## rhombohedral WZr<sub>2</sub>Hf<sub>2</sub>C<sub>5</sub> [R-3m, No. 166]
LAK results
density of states within about 0.2 eV of the Fermi energy: 0.187 states/eV per atom